DFT results

Formula; Symmetry; Method; Calculated energy band gap [eV]
rhombohedral Mg2Al4Se7S; R3m, rhombohedral; r²SCAN; 1.79